Calculated properties

At the r2SCAN+rVV10 level, orthorhombic HgSe2Tl2 (space group #55) shows a mean electron effective mass of 0.28 electron masses.

According to TASK, MoTe2 (space group P-6m2) has a mean electron effective mass of 0.77 electron masses.

According to PBEsol, tetragonal CdLi2SiTe4 (space group #121) (remark: doubtful) has a mean electron effective mass of 0.23 electron masses.

At the r²SCAN level, orthorhombic Br3ClCs2F2Ge (space group #42) shows a mean electron effective mass of 0.68 electron masses.

According to SOGGA, monoclinic AgLiO4Sb2 (space group #6) has a mean electron effective mass of 1.09 electron masses.

According to rVV10, Ta2Cr2O11 (space group R-3m) (remark: doubtful) has a mean electron effective mass of 1.27 electron masses.

At the HLE17 level, monoclinic CaNb2O6 (space group #12) shows a mean electron effective mass of 1.34 electron masses.

At the PBEsol level, Zr2Au2AlGa (space group P-4m2) shows a mean electron effective mass of 0.34 electron masses.